First-principles data

W replacing Ti at the (131) twin boundary in C54-phase TiSi2, in place of one titanium atom 1.3 Å off the boundary plane, one impurity atom per 0.73 nm², indexed with a < b < c by r2SCAN (remark: not checked against measurements) => ΔE_seg from a substitutional site in bulk TiSi2 (negative = attractive) 0.24 eV
P substituting for Ti at the coincidence interface of C54 TiSi2(001) with Ti-terminated TiN(111), 1 solute per 1.38 nm², 7:19 surface-cell coincidence, twist 4.2°, TiN strain -3.1% and -3.6%, axes set so that a < b < c by r2SCAN (remark: not checked against measurements; an idealized interface, with no sites tried inside the TiN; the host has moments that may be an artifact; the interface was relaxed in a higher electronic state) => solute segregation energy to the energetically preferred site from a substitutional site in bulk TiSi2 (negative if bound) -3.68 eV
S substituting for Si at the coincidence interface of C54 TiSi2(001) with bcc Ta(110), substituting on the most compressed Si site, one solute atom per 1.18 nm², matched at 6:15 surface cells, rotated by 10.7°, Ta strained by 1.6% and 0.2%, with a the shortest axis and c the longest by r2SCAN (remark: not checked against measurements; an idealized interface, with no sites tried inside the Ta) => ΔE_seg from a substitutional site in bulk TiSi2 (negative = attractive) -0.25 eV
substitutional Cl on the Si site at the coherent C54 TiSi2(001)/O-terminated α-quartz SiO2(0001) interface, 1 solute per 0.59 nm², 1:1 surface-cell coincidence, twist 0.1°, SiO2 strain -2.9% and -3.4%, axes set so that a < b < c by PBEsol (remark: not checked against measurements; an idealized interface, with no sites tried inside the SiO2) => solute segregation energy to the energetically preferred site from a substitutional site in bulk TiSi2 (negative if bound) -1.86 eV
Cl substituting for Si at the coincidence interface of C54 TiSi2(001) with two sheets of graphene, substituting on the most compressed Si site, one solute atom per 0.59 nm², matched at 1:4 surface cells, rotated by 0.1°, graphene strained by -2.8% and -3.4%, with a the shortest axis and c the longest by r²SCAN+rVV10 (remark: not checked against measurements; an idealized interface, with no sites tried inside the graphene) => ΔE_seg from a substitutional site in bulk TiSi2 (negative = attractive) 0.56 eV
Al substituting for Ti at the coincidence interface of C54 TiSi2(001) with Si-terminated 3C-SiC(111), 1 solute per 0.59 nm², 3:7 surface-cell coincidence, twist 10.7°, SiC strain 1.6% and 1%, axes set so that a < b < c by RPBE (remark: not checked against measurements; an idealized interface, with no sites tried inside the SiC) => solute segregation energy to the energetically preferred site from a substitutional site in bulk TiSi2 (negative if bound) -1.19 eV